Simulation summary

r2SCAN+rVV10//rev-vdW-DF2 predicts that adsorbed Ni(CH2CHCH2) on NiAl(110) (mixed Al/Ni termination, Al precoverage 12.8 nm⁻²) (0.94 nm² cell) (remark: the same calculation in rev-vdW-DF2 missed its lab check on clean surfaces; it binds differently on the clean surface) has a shift in adsorption energy vs. the clean surface (positive if weaker) of -1.45 eV.
rev-vdW-DF2 gives RhCl(PF3)2 on H/Rh(111) at an H precoverage of 12.7 atoms/nm² (1.57 nm² cell) (remark: this method missed its lab check on clean surfaces; it may split as it lands) a shift in adsorption energy vs. the clean surface (positive if weaker) of 0.38 eV.
rev-vdW-DF2 gives H2 on I/Ru(0001) at an I precoverage of 5.9 atoms/nm² (1.02 nm² cell) (remark: this method missed its lab check on clean surfaces; it may split as it lands) a shift in adsorption energy vs. the clean surface (positive if weaker) of 0.03 eV.
r2SCAN+rVV10//rev-vdW-DF2 predicts that atomic O on C6H6-precovered Mo(110) (1.1 C6H6/nm²) (1.75 nm² cell) (remark: the same calculation in rev-vdW-DF2 missed its lab check on clean surfaces; the clean surface's cell may differ in width) has a shift in adsorption energy vs. the clean surface (positive if weaker) of -0.05 eV.
r2SCAN+rVV10//rev-vdW-DF2 gives Ir(CH3C(O)CC(CH3)O)(acac)2 adsorbed on Ir(111) precovered with 15.5 Si per nm² (1.61 nm² cell, acac: acetylacetonate) (remark: the same calculation in rev-vdW-DF2 missed its lab check on clean surfaces; an adsorbed state may be short-lived; it binds differently on the clean surface) a shift in adsorption energy vs. the clean surface (positive if weaker) of -0.04 eV.